Computed values

HSE predicts that MnVB$_6$ in Cm has a volume of 8 Å³ per atom.
r²SCAN gives HfTa$_2$Rh$_3$Zn$_6$ in Cmm2 a volume of 15 Å³ per atom.
GGA-PBEsol predicts that Al$_5$NAs$_2$Sb$_2$ in R3m has a volume of 23 Å³ per atom.
GGA-PBEsol predicts that BaCuMnTe$_3$ in P2$_1$/m has a volume of 28 Å³ per atom.
MS-B86bl predicts that TaRu$_7$ in Fm$\bar{3}$m has a volume of 14 Å³ per atom.
r²SCAN predicts that La$_2$Au$_6$Al in P$\bar{3}$m1 (+1.6% uniaxial strain parallel to [0001]) has a volume of 22 Å³ per atom.
SCAN+rVV10 predicts that LaAu$_6$Si$_2$ in P4/mmm (remark: doubtful: it relaxed to a cell whose proportions differ from the given one's by over 8%) has a volume of 18 Å³ per atom.
SG4 predicts that Sr2Ir4CuSb3 in P-4m2 has a volume of 20 Å³ per atom.